First-principles data

formula, symmetry, system, theory, calculated bandgap energy [eV]
MnGaSn, I4mm, "+1.5% biaxial strain in the (001) plane, other dimensions held", HSE06, 0.00
CaCu2SiS4, #121, +0.8% uniaxial strain along [100], HSE06, 3.10
Ir6Zn3ZrAl2, #71, -0.75% biaxial strain in the (100) plane, BLYP, 0.00
CdHgMg5S7, R3m, -, PBEsol, 1.28